First-principles data

According to transition-state theory on r2SCAN+rVV10 (no better than guessing on published processes), the initial uptake of tricarbonyl(trimethylenemethane)ruthenium after the inhibitor hexanethiol (100 Pa; a full layer wherever it stays) on bare TiN(100) versus amorphous SiO2 with 4.1 OH per nm² (precursor at 10 Pa) (remark: this method missed its lab check on sticking probabilities; first steps on ideal surfaces, not a film's selectivity; one patch of a glass that a learned potential made; the reference surface relaxed to a lower form; the slab has a lower form; this approach missed its lab check on selectivity; uptake on TiN(100) may be too low) has a log₁₀ of the uptake-rate ratio of TiN(100) to SiO₂ at 150 °C of -76.1.